At the r²SCAN level, the recoil ejection of F from the surface of Si(100)-(2×1) surface with one OH and one H per dimer (all OH on one side of the dimer row) after substitution of F for OH at 3.4 sites/nm² (kick along the outward normal to the F atom, which has 1 F-Si bond to the surface and is outermost, 1.18 nm² cell at 0 K) (remark: this method missed its lab check on differences between elements' cohesive energies) shows a single-point removal energy of neutral F with no geometry optimization of 5.80 eV.

At the a collision-limit estimate on ωB97M-V//PBE0-D3(BJ) level, the gas-phase reaction GeI4 → GeI3 + I (remark: not checked against measurements) shows a common logarithm of an upper bound on the high-pressure-limit rate constant in s⁻¹ at 200 °C of -5.0, a common logarithm of an upper bound on the high-pressure-limit rate constant in s⁻¹ at 300 °C of -1.0 and a common logarithm of an upper bound on the high-pressure-limit rate constant in s⁻¹ at 400 °C of 1.8.